| crystal | theory | remark | result |
|---|---|---|---|
| amorphous HfO<sub>2</sub>-Sc<sub>2</sub>O<sub>3</sub>-Y<sub>2</sub>O<sub>3</sub> (30.6 mol% Sc<sub>2</sub>O<sub>3</sub> and 8.3 mol% Y<sub>2</sub>O<sub>3</sub>, balance HfO<sub>2</sub>) | r²SCAN+rVV10 | a learned potential made the glass | mean Born effective charge (BEC) on hafnium atoms 4.92 e; mean Born effective charge (BEC) on oxygen atoms -2.47 e; mean Born effective charge (BEC) on scandium atoms 3.75 e; mean Born effective charge (BEC) on yttrium atoms 3.88 e |
| amorphous Ge<sub>0.3</sub>Te<sub>0.2</sub>S<sub>0.5</sub> | r²SCAN+rVV10 | a learned potential made the glass | mean Born effective charge (BEC) on germanium atoms 2.57 e; mean Born effective charge (BEC) on sulfur atoms -1.48 e; mean Born effective charge (BEC) on tellurium atoms -0.16 e |
| amorphous Al<sub>2</sub>O<sub>3</sub>-doped HfO<sub>2</sub> (15.6 mol% Al<sub>2</sub>O<sub>3</sub>) | r²SCAN+rVV10 | a learned potential made the glass | mean Born effective charge (BEC) on aluminum atoms 2.99 e; mean Born effective charge (BEC) on hafnium atoms 4.88 e; mean Born effective charge (BEC) on oxygen atoms -2.35 e |
| amorphous Hf53Si47 oxide | r²SCAN+rVV10 | a learned potential made the glass | mean Born effective charge (BEC) on hafnium atoms 4.69 e; mean Born effective charge (BEC) on oxygen atoms -2.05 e; mean Born effective charge (BEC) on silicon atoms 3.46 e |
| amorphous Ga95Mg5 oxide | r²SCAN+rVV10 | a learned potential made the glass | mean Born effective charge (BEC) on gallium atoms 2.93 e; mean Born effective charge (BEC) on magnesium atoms 2.16 e; mean Born effective charge (BEC) on oxygen atoms -1.96 e |
| amorphous SnO<sub>2</sub>-In<sub>2</sub>O<sub>3</sub>-Ga<sub>2</sub>O<sub>3</sub>-Al<sub>2</sub>O<sub>3</sub> (12.7 mol% In<sub>2</sub>O<sub>3</sub>, 8.9 mol% Ga<sub>2</sub>O<sub>3</sub> and 5.7 mol% Al<sub>2</sub>O<sub>3</sub>, balance SnO<sub>2</sub>) | r²SCAN+rVV10 | a learned potential made the glass | mean Born effective charge (BEC) on aluminum atoms 3.00 e; mean Born effective charge (BEC) on gallium atoms 3.07 e; mean Born effective charge (BEC) on indium atoms 3.35 e; mean Born effective charge (BEC) on oxygen atoms -2.06 e; mean Born effective charge (BEC) on tin atoms 4.06 e |
| amorphous Si<sub>0.68</sub>Ca<sub>0.25</sub>Zr<sub>0.07</sub>O<sub>x</sub>N<sub>y</sub> (N/(N+O) = 0.05) | r²SCAN+rVV10 | a learned potential made the glass | mean Born effective charge (BEC) on calcium atoms 2.38 e; mean Born effective charge (BEC) on nitrogen atoms -2.06 e; mean Born effective charge (BEC) on oxygen atoms -1.78 e; mean Born effective charge (BEC) on silicon atoms 3.17 e; mean Born effective charge (BEC) on zirconium atoms 4.34 e |
| amorphous As<sub>45</sub>Se<sub>55</sub> | r²SCAN+rVV10 | a learned potential made the glass | mean Born effective charge (BEC) on arsenic atoms 1.47 e; mean Born effective charge (BEC) on selenium atoms -1.21 e |
| amorphous Hf<sub>0.92</sub>Si<sub>0.08</sub>O<sub>x</sub>N<sub>y</sub> (N/(N+O) = 0.16) | r²SCAN+rVV10 | a learned potential made the glass | mean Born effective charge (BEC) on hafnium atoms 4.94 e; mean Born effective charge (BEC) on nitrogen atoms -3.09 e; mean Born effective charge (BEC) on oxygen atoms -2.52 e; mean Born effective charge (BEC) on silicon atoms 3.58 e |
| amorphous Zr<sub>0.77</sub>Y<sub>0.23</sub>O<sub>1.885</sub> | r²SCAN+rVV10 | a learned potential made the glass | mean Born effective charge (BEC) on oxygen atoms -2.54 e; mean Born effective charge (BEC) on yttrium atoms 3.93 e; mean Born effective charge (BEC) on zirconium atoms 5.04 e |
| amorphous SiO<sub>2</sub>-Al<sub>2</sub>O<sub>3</sub>-TiO<sub>2</sub> (28.6 mol% TiO<sub>2</sub> and 14.3 mol% Al<sub>2</sub>O<sub>3</sub>, balance SiO<sub>2</sub>) | r²SCAN+rVV10 | a learned potential made the glass | mean Born effective charge (BEC) on aluminum atoms 2.83 e; mean Born effective charge (BEC) on oxygen atoms -1.84 e; mean Born effective charge (BEC) on silicon atoms 3.44 e; mean Born effective charge (BEC) on titanium atoms 3.97 e |
| amorphous SiO<sub>2</sub>-La<sub>2</sub>O<sub>3</sub>-P<sub>2</sub>O<sub>5</sub> (26 mol% La<sub>2</sub>O<sub>3</sub> and 7.3 mol% P<sub>2</sub>O<sub>5</sub>, balance SiO<sub>2</sub>) | r²SCAN+rVV10 | a learned potential made the glass | mean Born effective charge (BEC) on lanthanum atoms 4.03 e; mean Born effective charge (BEC) on oxygen atoms -1.92 e; mean Born effective charge (BEC) on phosphorus atoms 3.57 e; mean Born effective charge (BEC) on silicon atoms 3.24 e |
| amorphous Hf81Ba19 oxide | r²SCAN+rVV10 | a learned potential made the glass | mean Born effective charge (BEC) on barium atoms 2.84 e; mean Born effective charge (BEC) on hafnium atoms 4.80 e; mean Born effective charge (BEC) on oxygen atoms -2.45 e |
| amorphous Ge16Sb10As6S68 | r²SCAN+rVV10 | a learned potential made the glass | mean Born effective charge (BEC) on arsenic atoms 1.92 e; mean Born effective charge (BEC) on germanium atoms 2.62 e; mean Born effective charge (BEC) on sulfur atoms -1.16 e; mean Born effective charge (BEC) on antimony atoms 2.61 e |
| amorphous Al<sub>0.39</sub>B<sub>0.38</sub>Si<sub>0.23</sub>O<sub>x</sub>N<sub>y</sub> (N/(N+O) = 0.47) | r²SCAN+rVV10 | a learned potential made the glass | mean Born effective charge (BEC) on aluminum atoms 2.80 e; mean Born effective charge (BEC) on boron atoms 2.02 e; mean Born effective charge (BEC) on nitrogen atoms -2.13 e; mean Born effective charge (BEC) on oxygen atoms -1.85 e; mean Born effective charge (BEC) on silicon atoms 3.21 e |
| amorphous Si<sub>0.55</sub>Ge<sub>0.45</sub>O<sub>2</sub> | r²SCAN+rVV10 | a learned potential made the glass; the cells have voids | mean Born effective charge (BEC) on germanium atoms 3.19 e; mean Born effective charge (BEC) on oxygen atoms -1.63 e; mean Born effective charge (BEC) on silicon atoms 3.28 e |